formula & system & theory & remark & ⁶⁷Zn C_Q [MHz] & EFG tensor asymmetry \\
\hline
amorphous InGaZnO4 of low density (5.53 g/cm³) & Zn atom (with a share of the trapped electrons; neighbours O at 1.90 and 1.94 Å; nearest metal In at 2.61 Å; 2.83 Å from the defect) at an O vacancy holding one H (charge -1; as H on metal; the missing O was bonded to 1 Ga and 2 Zn; nearest metals Ga at 1.6 Å, Zn at 2.4 Å, Zn at 2.8 Å, Zn at 3.3 Å and Ga at 3.3 Å) & r2SCAN & such values missed their lab check; a learned potential made the glass; metals trap two of the electrons, and in HSE06 such forms are almost never as stable as charge +1 & 44.6 & 0.39 \\